Crystal	Space group	System	Theory	Result
Cr₂O₆PbV	Cmc2₁	temperature: 300	Boltzmann equation in PET-OMat, on a structure that the potential relaxed and DFT didn't	mean LTC at room temperature (phonon Boltzmann equation, machine-learned force field) 4.05 W/(m K); largest principal value of the lattice thermal conductivity tensor at room temperature (machine learning interatomic potential, phonon BTE) 5.61 W/(m K); lowest principal lattice thermal conductivity (LTC) at room temperature from a phonon BTE calculation with a machine learning potential (MLP) 1.18 W/(m K); κ_L anisotropy (max/min) at room temperature from the phonon BTE with an ML potential 4.76; mean phonon thermal conductivity κ_ph at room temperature for isotopically pure material (Boltzmann transport, machine-learned force field) 4.06 W/(m K); phonon ⟨Γ/ω⟩ at room temperature (MLIP, BTE) 2.76 %
C₃Si₂Ti₅ MAX phase	-	-	DFT (PBEsol)	K_0 189 GPa
B₃FeMnNi₂	Pnma	-	DFT (r2SCAN)	mean atomic volume 8.5 Å³/atom
Mg2HgTe3	Fdd2	temperature: 900, bands: hse06, carriers: holes, doping: 19	AMSET without the carriers' screening of phonons (r²SCAN's bands fitted to HSE06's, with spin-orbit coupling)	hole mobility at 900 K (AMSET) 5 cm2/V·s; AMSET hole mobility along the second-best axis at 900 K 5 cm2/V·s; Fröhlich scattering fraction for holes in the impurity-free crystal at 900 K 96 %; inverse hole lifetime due to polar phonons in the impurity-free crystal at 900 K 346.6 per ps; μ_p from AMSET at 900 K and 10¹⁹ holes/cm³ 5 cm2/V·s; AMSET electrical conductivity at 900 K for a hole concentration of 10¹⁹ cm⁻³ 8 S/cm